Simulation summary

At the r2SCAN+U level, a Sr₂CoSi₂O₇(101) slab in P4̄2₁m, #113 (O (out of 3 O) termination above Sr, 2 O (out of 3 O) and Si) shows a theoretical gap at face of 3.08 eV.
According to r2SCAN+rVV10, the (001) facet of příbramite (copper antimony diselenide) in Pnma, #62 (Sb termination above Se) has a theoretical gap at face of 0.61 eV.
At the r2SCAN meta-GGA level, the (001) surface of orthorhombic ZnSb in Pbca (ending in Zn over Sb) shows a theoretical gap at face of 0.36 eV.
At the r2SCAN+U level, the (010) surface of Y2NiAlO6 in P21/c (ending in O over O and Y) shows a theoretical gap at face of 0.84 eV.
According to r2SCAN+rVV10, a C₇H₆NNaO₃S₂(001) slab in P2₁2₁2₁, #19 (H termination above CH) has a theoretical gap at face of 2.65 eV.
At the r2SCAN meta-GGA level, a NASICON-type AgSn₂(PO₄)₃(011̄2) slab (a half layer of AgO₂ termination above PO₂) shows a theoretical gap at face of 2.00 eV.
At the r2SCAN meta-GGA level, the (101̄) facet of stoiberite (Cu₅V₂O₁₀) (O termination above O, O, Cu, CuO and O) shows a theoretical gap at face of 0.51 eV.
At the r2SCAN meta-GGA level, a Zn₄B₆O₁₂Se(110) slab in I4̄3m, #217 (a half layer of B termination above 2 O) shows a theoretical gap at face of 4.04 eV.
At the r2SCAN+U level, a FeAl₂F₉(011̄1) slab in P3̄m1, #164 (a half layer of F termination above FeAl₂F₆) shows a theoretical gap at face of 2.28 eV.
According to r2SCAN+U, a BaCrF₄(101) slab in I4/mcm, #140 (a half layer of Cr termination above F) has a theoretical gap at face of 2.94 eV.
According to r2SCAN+rVV10, the (-111) surface of AgBSe2 in P-1 (ending in Ag over Se) has a theoretical gap at face of 1.12 eV.
According to r2SCAN meta-GGA, a Ge₄Se₃S(010) slab in Pmn2₁, #31 (Ge₂SeS termination above Ge₂Se₂) has a theoretical gap at face of 0.97 eV.
At the r2SCAN+rVV10 level, a chalcopyrite ZnGeSb₂(101) slab (a half layer of Sb termination above Zn, Sb and Ge) shows a theoretical gap at face of 0.09 eV.
According to r2SCAN+rVV10, an In₂SiF₆(010) slab in Fmmm, #69 (2 F termination above In₂SiF₂) has a theoretical gap at face of 2.51 eV.
According to r2SCAN meta-GGA, a Cu₂HgO₄(001) slab in I4₁/amd, #141 (a half layer of Hg termination above 2 O) has a theoretical gap at face of 0.28 eV.
At the r2SCAN+rVV10 level, the (10-10) surface of La3CuSnSe7 in P63 (ending in half a plane of Cu over Se) shows a theoretical gap at face of 1.31 eV.
According to r2SCAN meta-GGA, the (110) surface of RhSbS in P213 (ending in S over Rh) has a theoretical gap at face of 0.15 eV.
At the r2SCAN+rVV10 level, the (101) surface of Ba4In2Te2S5 in P4/mbm (ending in half a plane of S over S and BaInS) shows a theoretical gap at face of 1.78 eV.
At the r2SCAN meta-GGA level, a melilite-type Na₂LiBe₂F₇(110) slab (a half layer of Li termination above 2 F) shows a theoretical gap at face of 7.42 eV.
At the r2SCAN meta-GGA level, a calcium gallate(100) slab in P2₁/c, #14 (O termination above Ca) shows a theoretical gap at face of 3.10 eV.
According to r2SCAN meta-GGA, the (011) surface of K2U3O8(IO3)4 in P-1 (ending in K over O) has a theoretical gap at face of 2.36 eV.
According to r2SCAN+rVV10, a C₆H₈CdN₁₀O₄(110) slab in C2/c, #15 (H termination above N) has a theoretical gap at face of 4.08 eV.
At the r2SCAN meta-GGA level, a cubic antiperovskite Ca₃GeO(100) slab (a half layer of Ca₂O termination above CaGe) (remark: The ionisation energy lies outside the usual range, so it may be wrong) shows a theoretical gap at face of 0.00 eV.
According to r2SCAN+rVV10, a K₉Fe₂S₇(100) slab in P2₁3, #198 (K termination above KS) has a theoretical gap at face of 1.38 eV.